formula  symmetry  method  lattice constant a [Å]  lattice constant b [Å]  lattice constant c [Å]  density [g/cm³]  mean distance to the nearest neighbour [Å]  shortest distance from Sn to its first shell of neighbours [Å]
orthorhombic Pb3GeSn2  Imm2  DFT-r2SCAN  4.686  14.02  6.636  7.099  2.809  2.913